Calculated properties

[r²SCAN+rVV10 on rev-vdW-DF2 geometries] bare monoclinic HfO2(-111), ordered monolayer of the carboxylic acid C7H6O2 (R-COOH → RCOO* + H*, R = phenyl, H* on a surface anion), 2.29 molecules per nm², 1 per cell (remark: this kind of calculation missed its lab check; such changes were mostly too negative): change in work function on coating (the step in the vacuum level, with no band bending) = -1.89 eV
[BEEF-vdW on rev-vdW-DF2 geometries] bare (111)-oriented Cu2O surface, ordered monolayer of the alcohol C8H18O (R-OH → RO* + H*, R = octyl, H* on a surface anion), 4.84 molecules per nm², 3 per cell (remark: this kind of calculation missed its lab check; such changes were mostly too negative; a non-stoichiometric surface may be more stable; not every molecule is bonded to the surface; protons moved, so the layer isn't quite the equation's product; includes a rearrangement of the surface): change in work function on coating (the step in the vacuum level, with no band bending) = -1.71 eV
[BEEF-vdW on rev-vdW-DF2 geometries] hydroxylated α-Al2O3(0001) surface with 15.3 bridging OH groups per nm², ordered monolayer of the aminosilane C14H16F17NSi (O-H* + R-SiMe2(NMe2) → O-SiMe2R* + HNMe2, R = 1H,1H,2H,2H-perfluorodecyl), 2.56 molecules per nm², 2 per cell (remark: this kind of calculation missed its lab check; such changes were mostly too negative): change in work function on coating (the step in the vacuum level, with no band bending) = 1.22 eV
[r²SCAN+rVV10 on rev-vdW-DF2 geometries] clean cobalt (0001) surface, ordered monolayer of the carboxylic acid C9H18O2 (R-COOH → RCOO* + ½ H2, R = octyl), 5.44 molecules per nm², 2 per cell (remark: this kind of calculation missed its lab check; such changes were mostly too negative): change in work function on coating = -1.63 eV
[BEEF-vdW on rev-vdW-DF2 geometries] bare Cu(100), ordered monolayer of the amine C4H11N (R-NH2 → RNH2*, R = butyl), 4.51 molecules per nm², 2 per cell (remark: this kind of calculation missed its lab check; such changes were mostly too negative; not every molecule is bonded to the surface): change in work function on coating = -1.72 eV
[BEEF-vdW on rev-vdW-DF2 geometries] bare (100)-oriented TiN surface, ordered monolayer of the phosphonic acid C8H19O3P (R-PO(OH)2 → RPO3H* + ½ H2, R = octyl), 3.2 molecules per nm², 2 per cell (remark: this kind of calculation missed its lab check; such changes were mostly too negative): change in work function on coating = 0.43 eV
[rev-vdW-DF2] pristine (101) face of TiO2 in the anatase structure, ordered monolayer of the carboxylic acid C3H6O2 (R-COOH → RCOO* + H*, R = ethyl, H* on a surface anion), 3.45 molecules per nm², 2 per cell (remark: this kind of calculation missed its lab check; such changes were mostly too negative): change in work function on coating (the step in the vacuum level, with no band bending) = -1.39 eV
[rev-vdW-DF2] bare monoclinic WO3(001), ordered monolayer of the sulfonic acid C6H6O3S (R-SO3H → RSO3* + H*, R = phenyl, H* on a surface anion), 1.84 molecules per nm², 1 per cell (remark: this kind of calculation missed its lab check; such changes were mostly too negative; protons moved, so the layer isn't quite the equation's product): change in work function on coating (the step in the vacuum level, with no band bending) = -1.44 eV
[r²SCAN+rVV10 on rev-vdW-DF2 geometries] clean tungsten (110) surface, ordered monolayer of the phosphonic acid C10H6F17O3P (R-PO(OH)2 → RPO3H* + ½ H2, R = 1H,1H,2H,2H-perfluorodecyl), 3.54 molecules per nm², 1 per cell (remark: this kind of calculation missed its lab check; such changes were mostly too negative): change in work function on coating = -0.25 eV
[BEEF-vdW on rev-vdW-DF2 geometries] clean molybdenum (110) surface, ordered monolayer of the carboxylic acid C13H26O2 (R-COOH → RCOO* + ½ H2, R = dodecyl), 4.77 molecules per nm², 1 per cell (remark: this kind of calculation missed its lab check; such changes were mostly too negative; a carboxylate has bent over, and binds through its carbon too): change in work function on coating = -0.72 eV
[optB88-vdW on rev-vdW-DF2 geometries] clean ruthenium (0001) surface, ordered monolayer of the carboxylic acid C7H6O2 (R-COOH → RCOO* + ½ H2, R = phenyl), 3.17 molecules per nm², 1 per cell (remark: this kind of calculation missed its lab check; such changes were mostly too negative; noisy by about 0.05 eV): change in work function on coating = -1.59 eV
[BEEF-vdW on rev-vdW-DF2 geometries] clean iridium (111) surface, ordered monolayer of the phosphonic acid C12H27O3P (R-PO(OH)2 → RPO3H* + ½ H2, R = dodecyl), 3.93 molecules per nm², 1 per cell (remark: this kind of calculation missed its lab check; such changes were mostly too negative): change in work function on coating = -1.92 eV